{"formula": "hexagonal Ca3N2", "sg": "No. 194", "xc": "PBEsol", "onset of strong absorption (10 per μm) [eV]": 2.257, "reflectance at 589 nm [%]": 24.67, "refractive index at 589 nm": 2.910, "extinction coefficient at 589 nm": 0.405, "refractive index at 193 nm": 2.133, "extinction coefficient at 193 nm": 1.012}
{"formula": "tetragonal Sn2Cd2SeTe3", "sg": "No. 139", "xc": "r2SCAN", "theoretical band gap [eV]": 0.0}
{"formula": "rhombohedral RbYbSe2", "sg": "No. 166", "xc": "r2SCAN", "remark": "4f levels left out", "theoretical band gap [eV]": 2.4}
{"formula": "trigonal Ge4SiC", "sg": "No. 156", "case": "-1% biaxial strain in the (0001) plane", "xc": "r2SCAN", "volume [Å³/atom]": 18}
{"formula": "cubic MoNi7", "sg": "No. 225", "case": "-1.5% biaxial strain in the (001) plane", "xc": "MACE-MPA-0 (machine-learned potential)", "energy relative to the unstrained cell [meV/atom]": 4.218, "mean in-plane stress, positive in tension [GPa]": -4.139}
{"formula": "orthorhombic NbW2Pt2Al4", "sg": "No. 21", "xc": "optB86b-vdW", "remark": "doubtful: the average over energy may be far from the value at the Fermi level itself, and can even change the other way", "density of states within about 0.2 eV of the Fermi level [states/eV per atom]": 0.705}
{"formula": "monoclinic La2ScAlO6", "sg": "No. 12", "xc": "HSE06", "theoretical band gap [eV]": 5.5}
{"formula": "orthorhombic C4H6O2", "sg": "No. 43", "case": "at 8 GPa", "xc": "optPBE-vdW", "mean electron effective mass [m_e]": 1.46}
{"formula": "ordered In0.75Ga0.25Te", "case": "2D form, +1.5% uniaxial strain along a shortest lattice vector", "xc": "PBEsol", "remark": "doubtful", "hole mass (harmonic mean over directions) [m_e]": 4.100}
{"formula": "MgZn2Se3", "sg": "I-4m2", "xc": "PBEsol", "bulk modulus [GPa]": 59}
{"formula": "cubic Mn3Ge", "sg": "No. 221", "case": "+3% uniaxial strain along [001]", "xc": "r2SCAN", "remark": "doubtful", "energy relative to the unstrained cell [meV/atom]": 5.010, "uniaxial stress, positive in tension [GPa]": 4.183}
{"formula": "C6H6N2O2Te", "sg": "P-1", "xc": "rVV10", "remark": "without LO-TO splitting", "highest zone-center phonon frequency [cm-1]": 3334}
{"formula": "VHfNbS6", "sg": "R3", "xc": "r2SCAN+D3(BJ)", "net magnetic moment [μB/atom]": 0.2}
{"formula": "orthorhombic Ca4AgTiN2", "sg": "No. 38", "xc": "SOGGA", "remark": "doubtful: it includes the strain energy of another functional's geometry", "formation energy [eV/atom]": -0.3}
{"formula": "tetragonal Ta3Nb2Rh", "sg": "No. 123", "case": "+0.75% biaxial strain in the (001) plane", "xc": "PBEsol", "volume [Å³/atom]": 17}
{"formula": "monoclinic CuBiO2", "sg": "No. 11", "xc": "PBEsol", "remark": "doubtful", "static dielectric constant": 26}